## (H3O)6Sn2SbCl18·24H2O (P-1), no spin
r2SCAN+rVV10 results
formation energy from the elements: -1.1 eV/atom